First-principles data

According to PBE0-D3(BJ)/SMD//B3LYP-D4, the aqueous cleavage of the Si-C bond of Si(OH)3-CH2OH (a cluster model of a low-k film, as made or after a plasma) by water (associative pathway in pure water, 3 extra explicit H2O) (remark: this method missed its lab check; the change with temperature is unreliable) has a log10 of the Eyring rate constant per bond (s⁻¹) in pure water at 80 °C of -13.7 and a log10 of the Eyring rate constant per bond (s⁻¹) in pure water at 160 °C of -10.5. At the ωB97M-V//r2SCAN+rVV10 level, the reaction Al(en)* + 3 F* → Al vacancy + AlF3(en)(g) (en = ethylenediamine) at a top Al atom (originally bonded to 5 F) on α-AlF3(01-12) at its fivefold site (1.92 nm² cell) (remark: not checked against measurements) shows an E_des of the etch product of 6.64 eV. At the a mean-field microkinetic model on RPBE//rev-vdW-DF2 (worse than guessing on published processes) level, the thermal ALD recipe for Ru on Ru(0001) that doses Ru(COD)(CO)3, O3 and H2 in that order (doses: 10 Pa for 2 s then 100 Pa for 10 s then 100 Pa for 10 s, with 5 s purges, cod: 1,5-cyclooctadiene) (remark: this model missed its lab check; the model has no sink for the precursor's carbon, so any that stays limits growth; no growth of Ru, with solid RuO2 favoured; that may be false, as this functional puts deposition too far uphill) shows a net per-cycle Ru growth at 100 °C of 0.00 atoms/nm². According to ωB97M-V//ωB97X-D3(BJ), the gas-phase ion-pair formation e⁻ + Ta(NtBu)(OH) → Ta(NtBu)⁺ + OH⁻ + e⁻ (remark: not checked against measurements; spin-contaminated; a ground state's spin is unsure) has an E_th (thermochemical, 0 K) of 10.30 eV.